With harmonic transition-state theory on RPBE//rev-vdW-DF2, we obtain for the reaction Rh(acac)(cod)* → Rh(cod)* + acac* on Rh(111) precovered with 10.2 H per nm² (1.57 nm² cell, acac: acetylacetonate, cod: 1,5-cyclooctadiene) (remark: any barrier to entering the layer is left out; DFT didn't follow the whole path; may be too fast, as any rise to the separated fragments isn't counted) a log10 of the reactive sticking coefficient at 300 °C, neglecting site blocking by the layer of -18.1. Calculations on the reaction MoCl4* → MoCl3* + Cl* on Mo(110) precovered with 5.3 H per nm² (1.12 nm² cell) with harmonic transition-state theory on optB88-vdW//rev-vdW-DF2 (remark: the same calculation in rev-vdW-DF2 missed its lab check on clean surfaces' barriers; the barrier may be too low, as DFT didn't follow the whole path; may be too fast, as any rise to the separated fragments isn't counted) yield a log10 of the reactive sticking coefficient at 300 °C, neglecting site blocking by the layer of 0.0.